First-principles data

Hf$_2$VN$_3$ in P$\bar{3}$m1 by DFT (LDA) → mean density of states in a window of roughly ±0.4 eV centred on E$_F$ 0.488 states/eV per atom
YScV$_2$Si$_4$S$_4$ in I4mm, +2.4% equibiaxial strain in (001) by DFT (r2SCAN) → mean density of states in a window of roughly ±0.4 eV centred on E$_F$ 0.443 states/eV per atom, E(ε) − E(0) 13.23 meV atom⁻¹, ⟨σ$_∥$⟩ (tension positive) 5.438 GPa